Simulation summary

[r²SCAN+rVV10] AuSn2GeTe4 in P2/m: volume = 27.6 Å³ per atom
[r²SCAN+U shifted to the HSE06 gap] triclinic Cr₂Am(P₂O₇)₂ in P1̄: refractive index at 589 nm (at 38° from a) = 1.78, refractive index at 589 nm (at 45° from b) = 1.81, refractive index at 589 nm (at 48° from b) = 2.23
[DFT (r2SCAN)] orthorhombic Rb₂Ga₂O(OH)₆ in Aea2: electrons per atom (filled shells, Rb 4p) = 6.0, band centre from the valence band top (filled shells, Rb 4p) = -8.23 eV, electrons per atom (filled shells, Ga 4s) = 0.5, band centre from the valence band top (filled shells, Ga 4s) = -5.29 eV, electrons per atom (filled shells, Ga 4p) = 0.8, band centre from the valence band top (filled shells, Ga 4p) = -2.96 eV
[DFT (r2SCAN)] hexagonal CaCu₂Ga in P6₃/mmc: interband ε2 (3 eV) = 4.2, interband ε2 (5 eV) = 5.9
[DFT (r2SCAN)] Ca2YAl in P4mm: field gradient Vzz (Y) = 0.54 ×10²¹ V/m², field gradient's asymmetry (Y) = 0.00, field gradient Vzz (Al) = -0.92 ×10²¹ V/m², field gradient's asymmetry (Al) = 0.00, quadrupole coupling size (Al) = 3.27 MHz, highest NQR line (Al) = 0.981 MHz
[DFT (r2SCAN)] monoclinic Pd₂AgAl₈ in C2/m: width of hyperbolic range = 0.00 eV, mean interband ε2 from 800 to 2500 nm = 43
[DFT (r2SCAN)] tetragonal Ni₆InAs in P4/mmm (remark: metallic, and in good metals electrons carry most of the heat): bulk over shear modulus = 2.57, longitudinal sound speed = 5.52 km/s, transverse sound speed = 2.80 km/s, mean sound speed = 3.13 km/s, Debye temperature = 409 K, minimum lattice thermal conductivity = 1.2 W/(m K)
[DFT (r2SCAN)] monoclinic Ba₂Pd₆GaSi in C2/m: plasma frequency = 2.99 eV, rms Fermi velocity = 4.39 ×10⁵ m/s, resistivity times mean free path = 27.4 ×10⁻¹⁶ Ω m², lowest plasma frequency = 2.67 eV, highest plasma frequency = 3.28 eV, resistivity times mean free path along best axis = 22.8 ×10⁻¹⁶ Ω m²
[DFT (r2SCAN)] tetragonal SrAg₂Ga₂ in I4/mmm: elastic constant (C11) = 107 GPa, elastic constant (C12) = 19.7 GPa, elastic constant (C13) = 57.0 GPa, elastic constant (C33) = 79.3 GPa, elastic constant (C44) = 23.4 GPa, elastic constant (C66) = 13.8 GPa
[r²SCAN+rVV10] C18H26N4NiO4 in P-1: volume = 8.7 Å³ per atom
[DFT (r2SCAN)] tetragonal Ag₁₂GaSn₃ in P4/mmm: bulk modulus = 90 GPa
[r²SCAN+rVV10] Cs2HgTiS4 in Fddd: mean Bader charge (Cs) = 0.83 e, mean Bader charge (Hg) = 0.44 e, mean Bader charge (Ti) = 1.76 e, mean Bader charge (S) = -0.97 e
[DFT (r2SCAN)] Pt12ZnIn3 in P4/mmm: permittivity at 633 nm (ε1) = 3.4, permittivity at 633 nm (ε2) = 42
[DFT (r2SCAN)] trigonal Cs₃LiCd₂F₉ in P3̄m1: volume = 16.8 Å³ per atom
[r²SCAN+rVV10] triclinic C₂₀H₃₆I₂N₄NiO₂ in P1̄: shear modulus = 5.6 GPa, Young's modulus = 14.5 GPa, Poisson ratio = 0.29, density = 1.86 g/cm³, hydrostatic bulk modulus = 11.0 GPa, universal anisotropy index = 2.0
[hybrid DFT (HSE06)] monoclinic RbMgAlSb₂ in C2/m: calculated band gap = 1.34 eV
[DFT (r2SCAN)] tetragonal YPd₆Sn in P4/mmm: states at Fermi level with spin-orbit coupling = 0.21 per eV per atom
[r²SCAN+rVV10] triclinic C₁₁H₁₄ClN₃O₂S in P1̄: gap slope with pressure = -102 meV/GPa, calculated gap slope with log volume = 1.25 eV, calculated least direct gap slope with log volume = 1.19 eV, hydrostatic bulk modulus = 12.2 GPa
[DFT (r2SCAN)] Mg2Co3Si in R-3m: volume = 13.2 Å³ per atom
[DFT (r2SCAN)] tetragonal Ti₃VZn₂ in P4/mmm: bulk modulus = 119 GPa
[hybrid DFT (HSE06)] tetragonal Mg₃₀MnAlO₃₂ in P4/mmm: sizes of the largest moments within atomic spheres (Mn) = 3.39 μB
[r²SCAN+rVV10] monoclinic Cs₈At₃Cl₄ in C2/m: states at the Fermi level = 0.054 per eV per atom
[r²SCAN+rVV10] C13H11N3O2 in Cc: electron effective mass = 8.30 electron masses
[r²SCAN+rVV10] monoclinic ScAs₃S₆ in P2₁/m: electrons per atom (filled shells, Sc 3d) = 1.7, electrons per atom (filled shells, As 4s) = 1.9, band centre from the valence band top (filled shells, As 4s) = -10.61 eV, electrons per atom (filled shells, As 4p) = 2.6, electrons per atom (filled shells, S 3p) = 4.5, band centre from the valence band top (filled shells, S 3p) = -3.23 eV